Simulation summary

HSE06 (VASP, on relaxed structures, force limit: 0.015, mesh: 3) gives the boron diffusion step along Si(2+)-O-Ge, where Si(4+) is replaced by Ge, at the SiO2-on-Si(001) interface with -1.2% applied strain (model B, across 21, Si-O-Si angle 150 degrees) an E_m of 0 eV.

HSE06 predicts that the antimony diffusion step along Si⁰-Si¹⁺-O with the Si⁰ replaced by Se (entry 27, 2.33 Å Si-Si bond, 143° Si-O-Si angle) in model A of the -1.2%-strained Si(110)–SiO2 boundary has an E_m of 4.09 eV.

CCSD(T) at the basis limit predicts that the insertion of AlCl into the H3SiH2Si–Cl bond has an entrance-channel well depth of 13.97 kJ/mol, an insertion activation energy ΔE‡ of 56.04 kJ/mol and an energy of reaction of -146.34 kJ/mol.

RPA (VASP, free layers: 2, layers: 4) predicts that chemisorbed O on 1 ML of Ni on Cu-covered Co(0001) strained by +2% has an O chemisorption energy at 1/4 ML of -2.34 eV.

r2SCAN (VASP, on a learned potential's structure, mesh: 2) predicts that Si hopping along O-Si⁴⁺-O at a Si(110)/SiO2 interface, model E (around 6: Si-O-Si 128° and 124°) has an energy after the jump minus energy before of -1.99 eV.

the mean of r2SCAN and BEEF-vdW predicts that oxygen adsorbed on a Co bilayer on Ni(111) has an O chemisorption energy at 1/4 ML of -2.57 eV, an adsorption-induced work-function shift ΔΦ at θ = 1/4 ML of 0.63 eV and an energy change on swapping the surface and subsurface layers under oxygen of 0.00 eV/atom.

r2SCAN (VASP, on a learned potential's structure, mesh ang: 48) gives a Σ = 17 (223) CSL boundary in copper whose large-volume site is occupied by a substitutional sulfur impurity a segregation energy per defect of -0.25 eV.

r2SCAN (CP2K, relaxed) gives the a-SiO2 model D O migration path O→Si⁴⁺→O (site 60, θ(Si-O-Si) = 127°, 130°) an E_m of 1.94 eV.

r2SCAN (VASP, on a learned potential's structure, cutoff ev: 450, mesh ang: 32, semicore: True) predicts that a Σ = 5 (310) CSL boundary in Mo containing two vacancies, one each at the spacious site and the tight site has a segregation energy per defect of -3.06 eV and a grain boundary excess energy of 1.854 J/m2.

HSE06 (VASP, on a learned potential's structure, mesh: 2, spin orbit: False) gives As diffusion via the Si³⁺-NH-Si³⁺ path, with NH on the O site, at the Si(110)/SiO2 interface (model G, across site 4, ∠Si-O-Si = 125°) a defect formation energy relative to the atom in c-Si of 5.22 eV.

RPA (VASP, k points: 12, layers: 4) predicts that O on Fe(110) under -1.3% strain has an O chemisorption energy at 1/4 ML of -3.11 eV.

HSE06 with spin–orbit coupling gives Al for Ge in plane 1 (site 4, with 3 Ti, 2 Ge and 1 Si as neighbours) at a contact of amorphous Ti0.50(Si,Ge)0.50 on Si0.5Ge0.5, sample 9 a segregation energy with respect to a bulk site of -0.71 eV and an electron Schottky barrier shift Δφ_Bn of 0.185 eV.